We ran EAM (force field) on the (0001) CuAu3 surface (space group #194) (11.7 Å thick film) and found that its specific surface energy is 1.27 J m-2.
When the point defect Mo_V in kagome-staircase V2Ni3O8 (on 1 of 4 sublattice sites) is calculated with PBEsol+U (remark: doubtful), the net spin magnetisation per cell is 11 Bohr magnetons and the maximum site-projected spin moment is 1.777 Bohr magnetons.
We ran TASK on the point defect Pb_Hg in cinnabar (HgS) (on 1 of 12 sublattice sites) and found that its calculated largest gap near E_F is 1.753 eV and its calculated energy separation between the highest filled and lowest empty states is 1.753 eV. In experiments on undoped HgS (P3121), the band gap is 2.0 eV (red form).
When a (100)-oriented film of ZrS (roughly 9 angstroms thick) is calculated with HISS, the calculated energy gap is 0.00 eV.
We ran SCAN on the point defect Hf_Mg in antifluorite Mg2Ge (on 1 of 16 sublattice sites) (remark: doubtful: the moment doesn't fit the electron count, so bands are partly filled on this k-mesh) and found that its net spin magnetisation per cell is 1.736 Bohr magnetons and its maximum site-projected spin moment is 0.545 Bohr magnetons.
When the point defect Ca_Mg in VMgO3 (space group #63) (on 1 of 6 sublattice sites) is calculated with r2SCAN (remark: doubtful), the calculated largest gap near E_F is 2.072 eV.
We ran LDA on the (010) surface of InGaAs2 (space group Pmc21) (7.2 Å film) and found that its calculated energy gap is 0.93 eV. In experiments on bulk Ga0.5In0.5As (alloy, F-43m), the band gap is 0.75 eV.
We ran r2SCAN on the (11-20) surface of Co3Pt3Ni (space group R3m) (5.3 Å film) and found that its net spin moment is 1.13 Bohr magnetons per atom.
We ran PBEsol on a (110)-oriented film of Al5RhRu4 (around 9 Å thick, {310} surface in the parent cubic setting, substitutional Pt on the outermost Al sites) and found that its density of states N(E) averaged over approximately E_F ± 0.2 eV is 1.026 states/eV per atom.
When the point defect Cd_Y in y-Y2Si2O7 (on 1 of 8 sublattice sites) is calculated with HSE06 (remark: doubtful: it includes the strain energy of another functional's geometry), the ΔE_sub is 9.85 eV.
When the (11-20) surface of HfPo (space group P63/mmc) (5.6 Å film) is calculated with r2SCAN+SOC, the density of states N(E) averaged over approximately E_F ± 0.4 eV is 0.646 states/eV per atom.
We ran BEEF-vdW on the (110) ZnAgAu2 surface (space group #123) (4.2 Å thick film) (remark: doubtful) and found that its density of states N(E) averaged over approximately E_F ± 0.2 eV is 0.215 states/eV per atom.
When the (110) SnMgN2 surface (space group #122) (6.8 Å thick film) is calculated with TPSS, the VBM depth below vacuum is 5.08 eV.
When a neutral Cd vacancy (site 3 of 3) in Cd3Zn2S4Te (space group Imm2) (30-atom cell) is calculated with LDA, the calculated largest gap near E_F is 1.106 eV and the calculated energy separation between the highest filled and lowest empty states is 0.000 eV.
We ran PBEsol on RhTiP (space group #189) (remark: without LO-TO splitting) and found that its highest optical phonon frequency at Γ is 395 cm-1.
We ran HSE06 on the point defect Fe_Pt (site 1 of 3) in Pt3Si (space group #12) (4.17% Fe doping) and found that its density of states N(E) averaged over approximately E_F ± 0.4 eV is 0.235 states/eV per atom, its spin polarization near the Fermi level is -10.38 %, its net spin magnetisation per cell is 3.148 Bohr magnetons and its maximum site-projected spin moment is 3.409 Bohr magnetons.